crystal & system & functional & remark & result \\
\hline
Pnma LaLuO3(100) on I4mm BaSrTi2O6(100) [perovskite (110)] & - & r²SCAN+rVV10 & - & work of separation 2.77 J/m²; minimum interfacial distance 1.98 Å; dipole-induced potential shift at the interface -0.55 eV \\
W2B on 4H-SiC(000-1) & - & r²SCAN & - & interfacial energy per unit area (γ_int) 2.84 J/m² \\
H in an interstitial site at the interface of a CoSi2(001) film with a Si0.5Ge0.5(001) substrate & 0.81×10¹⁴ per cm² & r²SCAN & a nearly equal site gives another shift; an idealized interface; this method failed its lab check & electron Schottky barrier height shift, doped minus undoped 0.07 eV \\
crystalline Zn3Ni/a-HfO2, interfacial oxygen 2 nm⁻² & - & r²SCAN with HSE06 band edges & a learned potential made the glass; doubtful & p-type barrier height 3.541 eV \\